## 2H-MoSe2 (P63/mmc) with Sb on 1% of the Se sites (3.2×10²⁰ cm⁻³), bulk layered crystal, periodic array of neutral dopants, at the undoped r2SCAN+rVV10 lattice, no spin-orbit coupling
r²SCAN on r²SCAN+rVV10 geometries results
remark: not checked against measurements
E_VBM − EF: 0.159 eV
E_CBM − EF: 1.131 eV

## gallium nitride, As–F complex (As_N–F_i), charge 0, spin 1/2, about Cs symmetry, nucleus: Ga with 3 N at 1.93 to 1.94 Å and 1 As at 2.30 Å, 2.3 Å from the atom with the most spin, mean of 2 alike
HSE06 results
remark: this charge is never the stable one; the isotropic part lacks core polarization
⁶⁹Ga principal hyperfine coupling constant (smallest in magnitude): -10.7 MHz
intermediate-magnitude principal value of the ⁶⁹Ga hyperfine tensor: -17.1 MHz
⁶⁹Ga principal hyperfine coupling constant (largest in magnitude): -18.0 MHz

## gas-phase protolysis SiH(N(CH3)2)3 + HCl → SiCl(N(CH3)2)3 + H2
transition-state theory with Eckart tunneling on r²SCAN-D4//ωB97X-D3(BJ) results
remark: the same calculation in ωB97M-V missed its lab check on rates
log₁₀[k∞(100 °C)/(cm³ molec⁻¹ s⁻¹)]: -27.0
log₁₀[k∞(200 °C)/(cm³ molec⁻¹ s⁻¹)]: -24.0
log₁₀[k∞(300 °C)/(cm³ molec⁻¹ s⁻¹)]: -22.1
log₁₀[k∞(400 °C)/(cm³ molec⁻¹ s⁻¹)]: -20.7

## amorphous Si3N4 with 4.3 NH2 and 4.3 NH per nm², etch step (*N)SiF3 + HF(g) + HF(g) → *NH + HF(g) + SiF4(g) (HF breaking the last Si-N back bond, with a second HF as the proton's relay; once the site has reacted with 2 HF), at the Si that starts bonded to F at 1.57, F at 1.58, F at 1.59 and N at 1.68 Å, whose 1.68 Å bond breaks, 1.16 nm² cell
r²SCAN+rVV10 results
remark: a proton is already shared or passed in the adsorbed state; one patch of a glass that a learned potential made; one site of one small amorphous model; the reference surface relaxed to a lower form; the saddle covers only a later part of the step; the surface is metastable, as it has a lower form
ZPE(TS) − ZPE(adsorbed reactant): -0.02 eV

## hydroxylated (001) surface of monoclinic HfO2 with 7.6 bridging OH groups per nm², Xe atom (no bond to the surface) of reacted XeF2 (split into Xe (with no bond to the surface) and 2 × F (on Hf)), adsorbed at an areal density of 0.95/nm²
r²SCAN on r²SCAN+rVV10 geometries results
remark: other products may be lower
atoms-in-molecules (AIM) charge on Xe in the ground state: 0.01 e
Bader charge on core-ionised Xe, counting the hole's positive charge: 0.96 e
Bader electrons gained by the adsorbate upon core-hole creation (overestimates the charge transfer): 0.08

## CuCl adsorbed on Al/Cu-terminated η2-CuAl (001) (b < c < a axis convention)
optB88-vdW//rev-vdW-DF2 results
remark: the same calculation in rev-vdW-DF2 missed its lab check
surface binding energy of the adsorbate, Eb (negative if bound): -3.56 eV
energy of formation from Cu(s), HCl(g) and H2(g): -1.54 eV

## amorphous HfO2 on amorphous SiO2, O atom (bonded to 3 Hf at 2.01 to 2.22 Å; 2.3 Å from the defect's centre; 2.3 Å into the amorphous HfO2 from the interface) at an O vacancy with added H (charge -1; 1.5 Å into the amorphous HfO2 from the interface) in a stack
HSE06 ΔSCF results
remark: atoms' shifts narrowly missed their lab check; one small model of the interface
core-level shift (CLS) of O 1s from its mean binding energy inside the pristine (defect-free) amorphous HfO2: 0.37 eV

## 4H-SiC (P63mc), Be on Si's site next to Be on Si's site, in its lowest form at each charge
HSE06 results
remark: not checked against measurements
relaxation volume for q = -1, EF at the VBM: -0.2 Å^3
relaxation volume in charge state -1 with the Fermi level at the conduction band minimum: -0.6 Å^3
rate of change of the formation energy with equibiaxial tensile strain in (001), charge -1, Fermi level at the top of the valence band: 76 meV/%
rate of change of the formation energy with uniaxial-stress tensile strain along [100], q = -1, Fermi energy at the valence band edge, lowest value over orientations: 14 meV/%
max. dE_f/dε over orientations (uniaxial stress ∥ [100], tensile ε > 0, q = -1, EF = E_VBM): 55 meV/%